Simulation summary

compound & symmetry & case & theory & remark & result \\
\hline
Na2PtSe2 & No. 36 & dysprosium at the sodium position (DyNa), 4a (0, 0.06, 0) & r2SCAN with HSE06 band edges & further charges may be stable; 4f levels left out & charge-state transition level (2+/1+) referenced to the VBM 1.34 eV; charge-state transition level (2+/1+) under the CBM 0.48 eV; charge-state transition level (1+/0) referenced to the VBM 1.70 eV; donor ionization energy (1+/0) 0.13 eV \\
Sc6IrTe2 & P-62m & - & r²SCAN & - & mean atomic volume 22.1 Å³ per atom \\
SrSc2S4 & No. 62 & nitrogen at the sulfur position (NS), 4c site (0.09, 0.25, 0.57), most favorable growth conditions for this defect & r2SCAN with HSE06 band edges & further charges may be stable & formation energy (EF = Eg/2) 1.67 eV \\
(001) KSmF4 surface & No. 62 & terminated by K over F, from the bulk band edges & r²SCAN & 4f levels left out & CBM depth below vacuum -1.20 eV \\